## clean Ru(0001) vs. hydroxylated m-ZrO$_{2}$($\bar{1}$11) with 4.5 bridging OH/nm², initial uptake of (1,3-cyclohexadiene)(p-cymene)ruthenium with no inhibitor, p$_{precursor}$ = 10 Pa
transition-state theory on optB88-vdW//r2SCAN+rVV10 (no better than guessing on published processes) results
remark: r2SCAN+rVV10 missed its lab check on sticking probabilities; first steps on ideal surfaces, not a film's selectivity; the limits are for a further step that takes 1 s or no time; this approach missed its lab check on selectivity; uptake on Ru(0001) may be too high; uptake on ZrO2 may be too low
lower bound on log10 of the ratio of uptake rates, Ru(0001) to ZrO$_{2}$, at 150 °C: 2.5
lower bound on log10 of the ratio of uptake rates, Ru(0001) to ZrO$_{2}$, at 250 °C: 3.0
lower bound on log10 of the ratio of uptake rates, Ru(0001) to ZrO$_{2}$, at 350 °C: 3.4
upper bound on log10 of the uptake-rate ratio, Ru(0001) to ZrO$_{2}$, at 150 °C: 10.1
upper bound on log10 of the uptake-rate ratio, Ru(0001) to ZrO$_{2}$, at 250 °C: 11.6
upper bound on log10 of the uptake-rate ratio, Ru(0001) to ZrO$_{2}$, at 350 °C: 12.8